Computed values

When the (11$\bar{2}$0) surface of GeBrCl in P3m1 is calculated with DFT-r2SCAN (remark: perhaps lowered by a distortion), the surface energy per unit area is 0.03 J m⁻².